DFT results

Q: What does r²SCAN+U give for Ba2Fe2Ti4O13 (C2/m)?
A: The electron mass (along b) is 10 m_e and the electron mass (at 2° from the normal to the bc plane) is 39 m_e.